| Formula | Symmetry | Case | Functional | Remark | Surface energy per unit area [J/m^2] |
|---|---|---|---|---|---|
| (11-20) RaSnF6 surface | R-3 | film 11.3 angstroms in thickness | PET-MAD-S 1.6+D3(BJ) (machine-learned potential) | - | 0.45 |
| (100) Sr2ZnWO6 surface | I4/m | film 11.1 angstroms in thickness | r2SCAN+D3(BJ)-ATM | - | 1.38 |
| (100) Sc4ZrN4 surface | I4/m | film 10.7 angstroms in thickness | r²SCAN | - | 2.01 |
| (100) PtGeTe surface | Pca21 | film 12.5 angstroms in thickness | HSE03 | doubtful: it includes the strain energy of another functional's geometry | 0.90 |
| (11-20) Mo2CSi surface | P-6m2 | film 8.9 angstroms in thickness | GGA-PBEsol | - | 2.68 |
| (010) PdSeI2 surface | P-1 | film 12.7 angstroms in thickness | GGA-PBEsol | - | 0.42 |
| MgMn2F6 | R-3 | (0001) surface, 5.1 Å film | HSE | - | 0.09 |
| Rb4SSe | P4/mmm | (101) surface, 13.5 Å film | HSE | - | 0.15 |
| α-TeO2 | P41212 | (100) surface, 7.3 Å film | GGA-PBEsol | - | 0.44 |
| (001) AgBS2 surface | C2/c | film 4.6 angstroms in thickness | GGA-PBEsol | - | 0.37 |
| Ti2Mo2Ru | I4/mmm | (110) surface, 6.5 Å film | WC | doubtful: it includes the strain energy of another functional's geometry | 2.93 |
| (11-20) TlAsTe2 surface | R3m | film 6.2 angstroms in thickness | optB88-vdW | doubtful: it includes the strain energy of another functional's geometry | 0.41 |
| PtNi3Al4 | I4/mmm | (100) surface, 8.2 Å film | r²SCAN | - | 1.58 |
| (001) MnAu5Cu6 surface | Immm | film 5.9 angstroms in thickness | SevenNet-0 (machine-learned potential) | - | 0.97 |
| (100) In3Ga2As2Sb3 surface | I-4m2 | film 4.4 angstroms in thickness | r2SCAN+rVV10 | - | 0.52 |
| (100) Pb5S3SeTe surface | Imm2 | film 4.3 angstroms in thickness | HSE | doubtful: it includes the strain energy of another functional's geometry | 0.17 |